Relaxed structures from a DFT study of Sc on Si's site at the C core of the basal 90° Shockley partial in SiC (P63mc)

They can include metastable forms and reference structures, such as a clean host or a free molecule. Learned potentials proposed many of the starting structures, and made any amorphous part.

The defect in the dipole's cell (C448ScSi447, net moment 1 μB), relaxed in r2SCAN:
896
Lattice="19.5527 -20.1928 -1.5565 17.7566 20.1928 1.5522 0 0 12.3107" pbc="T T T"
C 8.888 -5.501 -0.064
C 17.568 -17.964 -0.014
Si 19.362 -17.341 -0.009
C 19.448 -15.448 -0.011
Si 15.939 -14.791 -0.012
Si 21.24 -14.824 -0.013
C 15.969 -12.903 -0.012
C 21.28 -12.921 -0.014
Si 14.207 -12.27 -0.012
Si 19.512 -12.287 -0.013
Si 24.853 -12.314 -0.021
C 14.204 -10.399 -0.013
C 19.52 -10.395 -0.012
C 24.864 -10.399 -0.015
Si 12.43 -9.785 -0.014
Si 17.743 -9.763 -0.011
Si 23.084 -9.758 -0.013
Si 28.434 -9.764 -0.017
C 12.412 -7.913 -0.019
C 17.721 -7.872 -0.01
C 23.076 -7.846 -0.009
C 28.441 -7.832 -0.009
Si 8.883 -7.348 -0.036
Si 14.171 -7.277 -0.012
Si 19.49 -7.241 -0.009
Si 24.858 -7.203 -0.009
Si 30.234 -7.211 -0.017
C 14.131 -5.402 -0.009
C 19.439 -5.351 -0.007
C 24.83 -5.288 -0.003
C 30.258 -5.289 -0.021
Si 10.643 -4.877 -0.022
Si 5.403 -4.816 -0.02
Si 15.876 -4.747 -0.005
Si 21.203 -4.709 -0.008
Si 32.079 -4.693 -0.012
Si 26.619 -4.626 0.029
C 10.651 -3.047 -0.012
C 5.476 -2.935 -0.015
C 15.782 -2.86 0.003
C 21.093 -2.812 -0.01
C 32.157 -2.784 -0.016
Si 13.996 -2.254 0.007
Si 3.779 -2.242 0.011
Si 19.271 -2.199 -0.004
Si 24.651 -2.125 0.012
Si 30.372 -2.115 -0.028
C 13.811 -0.38 0.037
C 19.071 -0.313 0
C 35.995 -0.304 -0.005
C 26.567 -2.686 0.086
C 4.029 -0.351 0.072
Si 5.904 0.237 0.118
Si 12.028 0.229 0.118
C 11.852 2.062 0.177
Si 27.184 0.545 0.353
Si 9.405 0.203 1.198
C 8.067 -3.027 1.361
Si 25.074 0.537 1.418
C 8.982 2.094 1.39
C 20.215 -17.98 1.534
Si 22.026 -17.362 1.537
C 22.112 -15.465 1.528
C 16.801 -15.431 1.526
Si 23.917 -14.852 1.52
Si 18.582 -14.806 1.526
C 13.326 -12.88 1.527
C 18.62 -12.911 1.526
C 23.95 -12.939 1.521
Si 16.856 -12.278 1.526
Si 22.177 -12.296 1.524
C 11.55 -10.408 1.526
C 16.859 -10.396 1.526
C 22.19 -10.395 1.526
C 27.54 -10.41 1.522
Si 9.773 -9.803 1.523
Si 15.084 -9.772 1.526
Si 20.409 -9.762 1.528
Si 25.761 -9.759 1.524
C 9.765 -7.941 1.511
C 15.063 -7.891 1.525
C 20.392 -7.862 1.53
C 25.762 -7.834 1.529
Si 11.529 -7.319 1.525
Si 16.825 -7.254 1.529
Si 22.168 -7.228 1.53
Si 27.549 -7.194 1.534
C 6.254 -5.458 1.516
C 11.507 -5.461 1.528
C 16.775 -5.371 1.533
C 22.121 -5.332 1.532
C 27.556 -5.27 1.546
Si 8.027 -4.874 1.456
Si 13.241 -4.783 1.531
Si 18.529 -4.726 1.533
Si 23.893 -4.681 1.534
Si 29.382 -4.662 1.532
C 2.878 -2.873 1.542
C 13.168 -2.897 1.544
C 18.42 -2.834 1.537
C 23.782 -2.783 1.535
C 29.45 -2.76 1.533
Si 6.367 -2.36 1.524
Si 11.391 -2.313 1.532
Si 16.616 -2.216 1.544
Si 21.943 -2.178 1.534
Si 33.11 -2.177 1.528
C 21.708 -0.294 1.531
C 33.345 -0.281 1.505
Si 19.903 0.33 1.542
Si 35.153 0.338 1.527
Si 29.926 0.402 1.518
C 19.741 2.221 1.544
Si 10.796 2.747 1.538
Si 5.156 2.794 1.55
Si 21.477 2.869 1.541
Si 31.857 2.9 1.542
C 5.24 4.696 1.536
C 10.697 4.659 1.531
C 16.086 4.716 1.546
C 21.406 4.751 1.546
C 31.919 4.782 1.542
Si 7.057 5.302 1.502
Si 12.477 5.312 1.535
Si 17.848 5.358 1.545
Si 28.429 5.464 1.547
C 7.073 7.229 1.527
C 12.447 7.23 1.54
C 17.807 7.253 1.545
C 23.124 7.284 1.547
C 28.428 7.325 1.542
Si 10.655 7.857 1.54
Si 16.017 7.869 1.544
Si 21.345 7.89 1.544
Si 26.653 7.921 1.547
C 10.66 9.778 1.544
C 16.01 9.766 1.545
C 21.331 9.766 1.542
C 26.645 9.779 1.538
Si 14.23 10.402 1.545
Si 19.558 10.396 1.544
Si 24.868 10.387 1.539
C 14.251 12.311 1.548
C 19.57 12.286 1.544
C 24.866 12.252 1.535
Si 16.039 12.928 1.547
Si 21.345 12.898 1.542
C 16.091 14.824 1.549
C 21.383 14.778 1.543
Si 17.888 15.448 1.549
Si 27.657 -2.104 1.601
C 11.148 -0.442 1.607
C 1.328 -0.319 1.552
C 16.413 -0.333 1.564
Si 3.137 0.302 1.569
Si 14.592 0.291 1.59
C 3.327 2.193 1.555
C 14.45 2.182 1.578
C 30.082 2.291 1.556
C 24.921 2.384 1.551
Si 16.19 2.825 1.561
Si 26.667 2.999 1.598
C 26.67 4.849 1.571
Si 23.152 5.408 1.55
C 17.995 17.345 1.555
Si 16.248 17.992 1.552
C 28.153 -0.242 1.717
C 6.733 -0.525 1.754
C 8.269 -0.525 2.467
Si 8.804 -2.355 2.904
Si 8.881 -7.337 3.045
C 8.876 -5.481 3.019
Si 24.686 -2.127 3.045
C 30.796 -0.25 3.017
C 24.419 -0.24 3.003
Si 7.948 2.719 2.961
C 7.955 4.641 3.022
C 17.561 -17.963 3.064
Si 19.355 -17.339 3.067
C 19.445 -15.447 3.065
Si 15.949 -14.778 3.066
Si 21.236 -14.821 3.064
C 15.975 -12.896 3.066
C 21.278 -12.919 3.063
Si 14.209 -12.272 3.067
Si 19.51 -12.286 3.065
Si 24.855 -12.315 3.057
C 14.207 -10.402 3.066
C 19.519 -10.395 3.067
C 24.866 -10.4 3.063
Si 12.432 -9.79 3.064
Si 17.741 -9.765 3.067
Si 23.085 -9.759 3.065
Si 28.434 -9.766 3.064
C 12.418 -7.924 3.059
C 17.72 -7.873 3.068
C 23.076 -7.846 3.068
C 28.442 -7.832 3.073
Si 14.173 -7.28 3.063
Si 19.489 -7.242 3.069
Si 24.859 -7.205 3.068
Si 30.234 -7.21 3.075
C 14.134 -5.405 3.065
C 19.437 -5.352 3.072
C 24.833 -5.291 3.069
C 30.259 -5.289 3.084
Si 5.406 -4.817 3.064
Si 10.615 -4.831 3.051
Si 15.874 -4.744 3.072
Si 21.201 -4.71 3.071
Si 32.084 -4.7 3.074
Si 26.621 -4.629 3.074
C 5.489 -2.942 3.072
C 10.57 -2.944 3.06
C 15.774 -2.852 3.079
C 21.088 -2.816 3.072
C 32.174 -2.8 3.079
C 26.574 -2.691 3.075
Si 3.779 -2.248 3.079
Si 13.979 -2.244 3.087
Si 19.269 -2.2 3.076
Si 30.404 -2.121 3.07
C 3.962 -0.351 3.108
C 13.708 -0.365 3.142
C 19.065 -0.316 3.077
C 35.988 -0.302 3.076
Si 5.76 0.241 3.143
Si 0.493 0.322 3.094
Si 17.262 0.313 3.091
Si 22.557 0.362 3.051
Si 32.555 0.368 3.055
C 6.061 2.13 3.063
C 11.671 2.117 3.12
C 17.103 2.205 3.094
C 22.367 2.247 3.081
C 32.701 2.257 3.076
C 27.529 2.377 3.144
Si 13.471 2.777 3.094
Si 18.845 2.846 3.085
Si 24.077 2.934 3.101
Si 34.48 2.875 3.076
Si 29.279 3.004 3.089
C 13.386 4.679 3.082
C 18.755 4.732 3.083
C 24.038 4.802 3.099
C 29.301 4.852 3.082
Si 9.766 5.274 3.061
Si 15.164 5.332 3.083
Si 20.508 5.377 3.084
Si 31.071 5.441 3.081
Si 25.786 5.45 3.105
C 9.759 7.208 3.076
C 15.127 7.239 3.083
C 20.47 7.264 3.083
C 25.774 7.313 3.089
Si 7.979 7.857 3.068
Si 13.334 7.857 3.081
Si 18.687 7.879 3.083
Si 23.997 7.907 3.085
Si 29.312 7.925 3.081
C 13.334 9.768 3.084
C 18.675 9.766 3.083
C 23.985 9.771 3.079
Si 11.555 10.417 3.082
Si 16.899 10.398 3.083
Si 22.212 10.392 3.081
C 11.568 12.345 3.086
C 16.918 12.298 3.085
C 22.216 12.27 3.08
Si 13.366 12.949 3.085
Si 18.698 12.917 3.084
Si 23.99 12.87 3.074
C 18.749 14.807 3.087
C 13.408 14.852 3.086
Si 20.534 15.426 3.085
Si 15.218 15.465 3.087
C 15.319 17.366 3.089
Si 18.903 17.978 3.095
Si 11.819 0.218 3.193
Si 27.865 0.57 3.428
Si 8.336 0.214 4.292
C 8.052 -3.008 4.495
Si 29.979 0.543 4.487
C 8.793 2.08 4.498
C 20.211 -17.978 4.602
Si 22.019 -17.358 4.602
C 22.11 -15.463 4.599
C 16.8 -15.433 4.605
Si 18.581 -14.807 4.606
Si 23.915 -14.849 4.593
C 13.323 -12.886 4.606
C 18.62 -12.912 4.605
C 23.949 -12.938 4.594
Si 16.856 -12.278 4.606
Si 22.177 -12.296 4.601
C 11.551 -10.408 4.603
C 16.859 -10.396 4.606
C 22.189 -10.394 4.604
C 27.539 -10.411 4.599
Si 9.774 -9.804 4.598
Si 15.084 -9.771 4.605
Si 20.409 -9.761 4.605
Si 25.761 -9.759 4.603
C 9.766 -7.944 4.583
C 15.062 -7.889 4.604
C 20.393 -7.86 4.607
C 25.76 -7.832 4.607
Si 11.528 -7.32 4.589
Si 16.824 -7.254 4.607
Si 22.17 -7.226 4.607
Si 27.544 -7.185 4.612
C 6.254 -5.463 4.596
C 11.507 -5.459 4.583
C 16.773 -5.37 4.61
C 22.128 -5.326 4.609
C 27.533 -5.246 4.624
Si 8.018 -4.866 4.555
Si 13.247 -4.794 4.604
Si 18.527 -4.726 4.611
Si 23.905 -4.674 4.607
Si 29.337 -4.613 4.609
C 2.882 -2.866 4.62
C 13.182 -2.917 4.615
C 18.417 -2.833 4.614
C 23.816 -2.767 4.6
C 29.334 -2.633 4.605
Si 11.411 -2.365 4.628
Si 6.371 -2.298 4.608
Si 16.613 -2.215 4.619
Si 21.956 -2.177 4.605
Si 33.121 -2.177 4.609
C 1.346 -0.318 4.64
C 16.417 -0.33 4.627
C 21.713 -0.294 4.585
C 33.347 -0.283 4.606
Si 14.601 0.289 4.644
Si 19.905 0.33 4.606
Si 35.15 0.339 4.616
Si 25.122 0.393 4.595
C 3.355 2.189 4.631
C 14.415 2.18 4.629
C 19.743 2.22 4.62
C 24.965 2.286 4.631
C 30.135 2.389 4.621
Si 10.691 2.683 4.607
Si 5.198 2.781 4.623
Si 16.176 2.824 4.625
Si 21.475 2.869 4.619
Si 31.89 2.941 4.618
C 10.657 4.619 4.612
C 5.252 4.687 4.612
C 16.083 4.714 4.622
C 21.405 4.752 4.622
C 26.667 4.836 4.647
C 31.938 4.81 4.618
Si 7.066 5.289 4.586
Si 12.457 5.29 4.618
Si 17.847 5.357 4.621
Si 23.146 5.42 4.627
Si 28.429 5.454 4.63
C 7.078 7.22 4.603
C 12.439 7.214 4.619
C 17.805 7.252 4.621
C 23.121 7.292 4.624
C 28.428 7.318 4.622
Si 10.654 7.849 4.615
Si 16.016 7.868 4.621
Si 21.343 7.893 4.622
Si 26.654 7.919 4.625
C 10.659 9.773 4.619
C 16.009 9.766 4.621
C 21.33 9.768 4.62
C 26.645 9.776 4.615
Si 14.23 10.402 4.621
Si 19.558 10.397 4.621
Si 24.869 10.387 4.617
C 14.251 12.312 4.623
C 19.571 12.287 4.622
C 24.867 12.255 4.612
Si 16.039 12.929 4.623
Si 21.345 12.898 4.62
C 16.091 14.825 4.625
C 21.385 14.778 4.621
Si 17.888 15.45 4.626
C 17.994 17.349 4.632
Si 16.246 17.993 4.63
Si 27.386 -2.076 4.668
C 6.586 -0.404 4.686
Si 3.171 0.298 4.665
Si 26.671 2.98 4.671
C 11.024 -0.539 4.839
C 26.899 -0.235 4.781
C 9.478 -0.558 5.513
Si 8.97 -2.385 5.97
C 17.567 -17.965 6.141
Si 19.362 -17.341 6.144
C 19.448 -15.449 6.143
Si 15.939 -14.791 6.144
Si 21.24 -14.824 6.142
C 15.969 -12.903 6.144
C 21.281 -12.921 6.141
Si 14.207 -12.27 6.143
Si 19.512 -12.287 6.143
Si 24.852 -12.314 6.134
C 14.204 -10.399 6.143
C 19.52 -10.395 6.144
C 24.864 -10.399 6.141
Si 12.43 -9.785 6.142
Si 17.743 -9.763 6.144
Si 23.084 -9.758 6.143
Si 28.434 -9.765 6.139
C 12.412 -7.914 6.137
C 17.721 -7.872 6.145
C 23.076 -7.846 6.146
C 28.441 -7.832 6.146
Si 8.882 -7.351 6.12
Si 14.171 -7.278 6.144
Si 19.49 -7.241 6.146
Si 24.858 -7.203 6.147
Si 30.234 -7.211 6.138
C 8.887 -5.505 6.092
C 14.13 -5.404 6.148
C 19.439 -5.351 6.148
C 30.258 -5.289 6.135
Si 10.642 -4.887 6.136
Si 5.405 -4.813 6.133
Si 21.203 -4.708 6.147
Si 32.079 -4.694 6.144
C 10.648 -3.061 6.146
C 5.481 -2.929 6.134
C 21.093 -2.812 6.145
C 32.157 -2.784 6.139
Si 30.372 -2.115 6.127
C 24.26 -0.262 6.106
C 35.994 -0.304 6.149
C 30.637 -0.22 6.081
Si 22.501 0.356 6.134
Si 32.496 0.374 6.126
C 11.693 2.121 6.129
Si 7.953 2.719 6.092
C 7.957 4.644 6.125
Si 9.764 5.278 6.149
Si 7.978 7.857 6.146
C 24.83 -5.288 6.152
Si 15.874 -4.745 6.15
Si 26.619 -4.626 6.184
C 15.776 -2.856 6.158
C 26.567 -2.687 6.242
Si 3.783 -2.239 6.164
Si 13.987 -2.249 6.162
Si 19.27 -2.198 6.151
Si 24.651 -2.125 6.167
C 13.79 -0.364 6.187
C 4.041 -0.347 6.223
C 19.071 -0.313 6.154
Si 11.987 0.231 6.229
Si 0.487 0.323 6.165
Si 17.253 0.313 6.167
C 6.086 2.14 6.178
C 17.095 2.204 6.16
C 22.36 2.247 6.155
C 32.691 2.258 6.155
C 27.518 2.357 6.222
Si 13.477 2.791 6.159
Si 18.841 2.843 6.158
Si 24.073 2.938 6.153
Si 34.476 2.871 6.157
Si 29.27 2.956 6.175
C 13.39 4.687 6.159
C 18.754 4.73 6.16
C 24.036 4.803 6.159
C 29.295 4.823 6.168
Si 15.166 5.336 6.159
Si 20.508 5.375 6.161
Si 25.786 5.448 6.179
Si 31.065 5.431 6.159
C 9.759 7.211 6.151
C 15.128 7.24 6.159
C 20.47 7.263 6.16
C 25.774 7.312 6.166
Si 13.335 7.856 6.158
Si 18.687 7.879 6.16
Si 23.997 7.907 6.163
Si 29.312 7.926 6.159
C 13.336 9.766 6.158
C 18.675 9.766 6.16
C 23.985 9.771 6.157
Si 11.557 10.412 6.158
Si 16.899 10.398 6.16
Si 22.212 10.392 6.158
C 11.574 12.333 6.162
C 16.918 12.298 6.162
C 22.216 12.27 6.158
Si 13.368 12.946 6.163
Si 18.699 12.918 6.161
Si 23.99 12.867 6.152
C 13.414 14.849 6.167
C 18.749 14.809 6.163
Si 20.536 15.43 6.162
Si 15.221 15.464 6.166
C 15.325 17.364 6.169
Si 18.906 17.979 6.174
Si 5.923 0.243 6.276
Si 27.185 0.545 6.508
Si 9.397 0.203 7.369
C 8.064 -3.031 7.516
Si 8.026 -4.876 7.612
Si 25.074 0.537 7.574
C 8.964 2.091 7.573
C 20.215 -17.981 7.686
Si 22.025 -17.364 7.687
C 22.112 -15.467 7.682
C 16.802 -15.431 7.682
Si 23.917 -14.855 7.674
Si 18.583 -14.806 7.681
C 13.326 -12.88 7.683
C 18.621 -12.911 7.681
C 23.95 -12.94 7.675
Si 16.857 -12.278 7.681
Si 22.179 -12.297 7.68
C 11.55 -10.408 7.681
C 16.859 -10.396 7.682
C 22.19 -10.395 7.682
C 27.536 -10.404 7.677
Si 9.773 -9.803 7.679
Si 15.085 -9.772 7.682
Si 20.409 -9.762 7.683
Si 25.76 -9.757 7.68
C 9.764 -7.941 7.667
C 15.063 -7.891 7.682
C 20.392 -7.862 7.685
C 25.76 -7.832 7.685
Si 11.529 -7.319 7.682
Si 16.825 -7.254 7.684
Si 22.167 -7.228 7.685
Si 27.548 -7.194 7.689
C 6.253 -5.459 7.669
C 11.507 -5.461 7.687
C 16.775 -5.37 7.687
C 22.121 -5.331 7.687
C 27.556 -5.27 7.701
Si 13.241 -4.782 7.686
Si 18.528 -4.726 7.688
Si 23.893 -4.68 7.689
Si 29.382 -4.662 7.688
C 2.877 -2.874 7.693
C 13.167 -2.896 7.699
C 18.419 -2.833 7.691
C 23.782 -2.783 7.69
C 29.45 -2.76 7.688
Si 6.364 -2.361 7.679
Si 11.39 -2.312 7.681
Si 16.614 -2.215 7.698
Si 21.943 -2.178 7.689
Si 33.11 -2.177 7.683
C 11.149 -0.438 7.742
C 1.326 -0.319 7.702
C 16.409 -0.331 7.714
C 21.708 -0.294 7.686
C 33.345 -0.282 7.66
Si 3.134 0.302 7.716
Si 14.587 0.293 7.738
Si 19.903 0.33 7.696
Si 35.153 0.338 7.681
Si 29.926 0.402 7.674
C 3.319 2.193 7.693
C 14.432 2.183 7.694
C 19.741 2.221 7.698
C 30.082 2.291 7.711
C 24.922 2.384 7.708
Si 10.777 2.75 7.671
Si 5.144 2.795 7.682
Si 16.18 2.825 7.696
Si 21.477 2.869 7.697
Si 31.857 2.9 7.698
C 5.237 4.697 7.684
C 10.692 4.66 7.688
C 16.083 4.716 7.698
C 21.406 4.751 7.701
C 26.67 4.849 7.727
C 31.919 4.782 7.698
Si 7.055 5.302 7.665
Si 12.474 5.312 7.702
Si 17.846 5.358 7.698
Si 23.151 5.408 7.706
Si 28.429 5.464 7.702
C 7.073 7.229 7.68
C 12.446 7.23 7.699
C 17.806 7.253 7.698
C 23.124 7.284 7.702
C 28.428 7.325 7.697
Si 10.653 7.856 7.692
Si 16.016 7.869 7.699
Si 21.345 7.889 7.7
Si 26.653 7.921 7.703
C 10.66 9.778 7.695
C 16.009 9.766 7.699
C 21.331 9.766 7.698
C 26.645 9.778 7.693
Si 14.23 10.402 7.698
Si 19.558 10.396 7.699
Si 24.868 10.386 7.695
C 14.251 12.311 7.701
C 19.571 12.287 7.699
C 24.865 12.25 7.69
Si 16.039 12.928 7.701
Si 21.346 12.899 7.697
C 16.091 14.824 7.704
C 21.385 14.779 7.697
Si 17.888 15.448 7.704
C 17.994 17.346 7.709
Si 16.248 17.993 7.707
Si 27.657 -2.104 7.756
Si 26.668 2.999 7.754
C 6.725 -0.528 7.908
C 28.153 -0.242 7.873
C 8.255 -0.533 8.63
Si 8.797 -2.353 9.06
C 11.785 2.072 9.102
Si 7.868 2.699 9.118
C 17.564 -17.964 9.22
Si 19.359 -17.34 9.223
C 19.446 -15.448 9.221
Si 15.949 -14.778 9.222
Si 21.239 -14.824 9.22
C 15.975 -12.896 9.222
C 21.279 -12.921 9.219
Si 14.209 -12.272 9.223
Si 19.511 -12.287 9.221
Si 24.857 -12.316 9.212
C 14.207 -10.402 9.222
C 19.519 -10.395 9.222
C 24.865 -10.4 9.218
Si 12.432 -9.789 9.22
Si 17.742 -9.765 9.222
Si 23.085 -9.759 9.22
Si 28.434 -9.764 9.219
C 12.418 -7.923 9.215
C 17.72 -7.873 9.223
C 23.076 -7.846 9.223
C 28.441 -7.831 9.229
Si 8.882 -7.335 9.201
Si 14.173 -7.278 9.219
Si 19.489 -7.242 9.224
Si 24.858 -7.204 9.223
Si 30.234 -7.211 9.231
C 8.876 -5.477 9.176
C 14.134 -5.403 9.221
C 19.437 -5.352 9.227
C 24.832 -5.29 9.224
C 30.26 -5.289 9.239
Si 5.403 -4.822 9.218
Si 10.615 -4.822 9.208
Si 15.875 -4.744 9.227
Si 21.201 -4.71 9.226
Si 32.084 -4.701 9.23
Si 26.621 -4.628 9.229
C 5.481 -2.949 9.222
C 10.569 -2.928 9.217
C 15.777 -2.854 9.234
C 21.088 -2.816 9.227
C 32.174 -2.801 9.234
C 26.574 -2.69 9.231
Si 3.772 -2.252 9.233
Si 13.985 -2.246 9.241
Si 19.268 -2.2 9.231
Si 24.686 -2.127 9.2
Si 30.404 -2.121 9.226
C 19.063 -0.316 9.23
C 30.797 -0.25 9.172
C 35.987 -0.303 9.23
C 24.418 -0.24 9.158
Si 0.493 0.32 9.247
Si 17.258 0.313 9.243
Si 22.556 0.362 9.207
Si 32.556 0.367 9.21
C 5.992 2.127 9.19
C 17.092 2.205 9.238
C 22.365 2.247 9.237
C 32.702 2.257 9.232
Si 13.48 2.777 9.231
Si 18.837 2.845 9.236
Si 34.481 2.874 9.231
Si 29.279 3.004 9.245
C 7.947 4.636 9.18
C 13.392 4.685 9.237
C 18.753 4.732 9.237
C 29.301 4.852 9.237
Si 9.766 5.291 9.231
Si 15.162 5.335 9.239
Si 20.506 5.376 9.238
Si 31.071 5.441 9.236
C 9.749 7.229 9.217
C 15.131 7.242 9.237
C 20.47 7.264 9.238
C 25.774 7.313 9.245
Si 7.977 7.864 9.221
Si 13.339 7.864 9.239
Si 18.687 7.879 9.237
Si 23.997 7.907 9.241
Si 29.312 7.925 9.237
C 13.336 9.774 9.236
C 18.674 9.766 9.237
C 23.985 9.771 9.235
Si 11.554 10.416 9.237
Si 16.899 10.398 9.238
Si 22.211 10.392 9.236
C 11.568 12.345 9.24
C 16.917 12.298 9.239
C 22.216 12.27 9.235
Si 13.365 12.948 9.239
Si 18.698 12.917 9.239
Si 23.989 12.869 9.228
C 18.748 14.807 9.241
C 13.408 14.852 9.241
Si 20.534 15.426 9.238
Si 15.218 15.465 9.242
C 15.319 17.366 9.243
Si 18.902 17.978 9.248
C 3.943 -0.356 9.259
C 13.725 -0.373 9.293
Si 5.734 0.235 9.292
Si 11.861 0.233 9.305
C 27.529 2.377 9.3
Si 24.076 2.934 9.257
C 24.038 4.802 9.255
Si 25.786 5.45 9.261
Si 27.866 0.57 9.585
Si 8.262 0.195 10.457
Si 29.979 0.543 10.642
C 8.511 1.999 10.649
C 9.766 -7.942 10.739
Si 11.528 -7.316 10.745
C 11.507 -5.454 10.738
Si 8.017 -4.864 10.711
C 8.045 -3.005 10.652
C 21.711 -0.294 10.74
Si 7.064 5.287 10.741
C 20.214 -17.979 10.762
Si 22.024 -17.361 10.766
C 22.111 -15.465 10.758
C 16.8 -15.433 10.761
Si 23.917 -14.853 10.75
Si 18.582 -14.808 10.761
C 13.323 -12.886 10.761
C 18.621 -12.912 10.76
C 23.95 -12.94 10.751
Si 16.857 -12.278 10.761
Si 22.178 -12.297 10.756
C 11.55 -10.407 10.758
C 16.859 -10.396 10.762
C 22.19 -10.395 10.759
C 27.535 -10.405 10.755
Si 9.774 -9.803 10.753
Si 15.085 -9.77 10.76
Si 20.409 -9.761 10.76
Si 25.76 -9.756 10.757
C 15.063 -7.889 10.76
C 20.393 -7.86 10.762
C 25.759 -7.83 10.763
Si 16.824 -7.254 10.762
Si 22.17 -7.225 10.762
Si 27.543 -7.185 10.767
C 6.253 -5.463 10.752
C 16.774 -5.371 10.765
C 22.128 -5.326 10.764
C 27.533 -5.246 10.78
Si 13.246 -4.789 10.76
Si 18.528 -4.726 10.766
Si 23.904 -4.673 10.763
Si 29.337 -4.613 10.764
C 2.88 -2.869 10.776
C 13.181 -2.91 10.77
C 18.419 -2.834 10.77
C 23.816 -2.767 10.756
C 29.334 -2.633 10.761
Si 6.354 -2.312 10.762
Si 11.414 -2.334 10.783
Si 16.616 -2.216 10.774
Si 21.955 -2.176 10.76
Si 33.122 -2.178 10.764
Si 27.386 -2.076 10.823
C 6.537 -0.437 10.838
C 1.341 -0.32 10.796
C 16.421 -0.332 10.782
C 33.348 -0.283 10.761
Si 3.162 0.295 10.82
Si 14.606 0.289 10.801
Si 19.901 0.33 10.761
Si 35.152 0.339 10.771
Si 25.121 0.393 10.751
C 3.341 2.185 10.788
C 14.425 2.178 10.784
C 19.736 2.22 10.774
C 24.965 2.286 10.786
C 30.136 2.389 10.776
Sc 10.616 2.568 10.81
Si 5.177 2.775 10.776
Si 16.176 2.824 10.779
Si 21.471 2.868 10.774
Si 31.891 2.941 10.773
Si 26.67 2.98 10.827
C 5.247 4.684 10.768
C 16.085 4.715 10.776
C 10.665 4.772 10.765
C 21.403 4.752 10.777
C 26.667 4.836 10.802
C 31.938 4.81 10.774
Si 12.45 5.307 10.773
Si 17.847 5.357 10.776
Si 23.145 5.419 10.782
Si 28.428 5.454 10.785
C 7.079 7.223 10.759
C 12.456 7.237 10.775
C 17.807 7.253 10.776
C 23.12 7.291 10.779
C 28.428 7.318 10.778
Si 10.654 7.844 10.77
Si 16.018 7.87 10.776
Si 21.343 7.892 10.777
Si 26.654 7.92 10.781
C 10.659 9.774 10.774
C 16.01 9.767 10.776
C 21.329 9.768 10.775
C 26.645 9.777 10.771
Si 14.23 10.404 10.776
Si 19.557 10.397 10.776
Si 24.869 10.388 10.772
C 14.25 12.314 10.778
C 19.569 12.286 10.777
C 24.867 12.256 10.767
Si 16.039 12.929 10.778
Si 21.344 12.897 10.775
C 16.091 14.825 10.78
C 21.382 14.776 10.776
Si 17.887 15.449 10.781
C 17.994 17.348 10.786
Si 16.246 17.993 10.784
C 26.899 -0.235 10.936
C 11.031 -0.494 11.003
C 9.467 -0.541 11.664
Si 8.97 -2.376 12.122
C 30.637 -0.22 12.237
Si 7.894 2.702 12.235
C 24.259 -0.261 12.262
Si 0.487 0.322 12.323
Si 17.253 0.313 12.324
Si 22.5 0.356 12.289
Si 32.497 0.374 12.282
C 17.091 2.205 12.322
C 22.358 2.247 12.309
C 32.692 2.258 12.31
Si 13.514 2.787 12.343
Si 18.838 2.843 12.316
Si 24.072 2.938 12.308
Si 34.478 2.871 12.313
Si 29.27 2.956 12.33
C 7.953 4.639 12.278
C 13.399 4.69 12.314
C 18.753 4.73 12.316
C 24.036 4.803 12.314
C 29.295 4.823 12.323
Si 9.768 5.298 12.291
Si 15.167 5.339 12.314
Si 20.507 5.375 12.316
Si 25.786 5.448 12.334
Si 31.065 5.431 12.314
C 9.751 7.232 12.322
C 15.134 7.244 12.315
C 20.47 7.263 12.316
C 25.773 7.312 12.321
Si 7.977 7.865 12.304
Si 13.341 7.863 12.311
Si 18.687 7.879 12.316
Si 23.996 7.907 12.318
Si 29.312 7.926 12.314
C 13.338 9.772 12.316
C 18.674 9.766 12.316
C 23.985 9.771 12.312
Si 11.556 10.411 12.313
Si 16.898 10.398 12.316
Si 22.211 10.392 12.314
C 11.574 12.333 12.318
C 16.917 12.298 12.318
C 22.216 12.269 12.313
Si 13.368 12.946 12.319
Si 18.698 12.917 12.317
Si 23.99 12.867 12.308
C 13.414 14.849 12.322
C 18.748 14.808 12.319
Si 20.534 15.428 12.318
Si 15.221 15.464 12.321
C 15.326 17.364 12.324
Si 18.904 17.978 12.329
C 6.042 2.134 12.354
C 27.517 2.357 12.377
